Computed values

With DFT-r2SCAN, we obtain for AlFeRu2 in Fm-3m, cubic a net magnetic moment μ of 0.00 μB per atom.